[r2SCAN+rVV10] Ba2PdAl in No. 160: modulus of rigidity = 3 GPa, E = 7 GPa
[HSE06 hybrid DFT] Mg3Se2S in No. 164: theoretical direct gap Eg^dir = 3.64 eV, theoretical electronic band gap Eg with SOC included = 2.64 eV
[the study of adsorption in HSE06 (starting from r2SCAN's structures)] Pt5Ga3 in No. 65, (2 2 1) surface: energy of adsorption of CO from the Heyd–Scuseria–Ernzerhof (HSE06) functional = -1.528 eV
[GGA-PBEsol] ZrTc2 in P63/mmc, (10-13) surface: γ_surf = 2.71 J/m²